| Compound | Symmetry | System | Functional | Remark | Result |
|---|---|---|---|---|---|
| CsAgSnCl₆ (112̄0) | P312 | 13.6 Å thick | HSEsol | - | valence band maximum below the vacuum level 7.45 eV |
| PdAl₃ | Pnma | - | r²SCAN+D3(BJ) | - | volume 16.0 Å^3/atom |
| Ir₃Ni₅Si₈ | Cm | Pt atom occupying an Ir lattice site (6-fold site), sublattice concentration 1/6 | HSE06 | - | electronic density of states near the Fermi level (within about 0.4 eV) 0.164 states/eV per atom |
| Ba7ZrCa4Au4 | Fmm2 | close pair | r²SCAN+SOC | - | electronic density of states near the Fermi level (within about 0.4 eV) 0.977 states/eV per atom |
| BaPdAgSb₂ | Cmme | Bi atom occupying a Sb lattice site (4-fold site), sublattice concentration 1/12 | r²SCAN | - | substitutional energy 0.35 eV |
| Cu₂In₂TeSeS₂ | P1 | - | HSE06 | doubtful | harmonic average of the effective mass of holes over crystal directions 0.258 mₑ |
| Ta4SnC2P | - | (11-20) film, about 8 Å thick (on the ordered crystal's own axes), with Ge for the outermost Sn | r²SCAN | - | electronic density of states near the Fermi level (within about 0.2 eV) 0.494 states/eV per atom |
| CaCuSb | P6₃/mmc | - | TPSS | doubtful: the average over energy may be far from the value at the Fermi level itself, and can even change the other way | electronic density of states near the Fermi level (within about 0.4 eV) 0.208 states/eV per atom |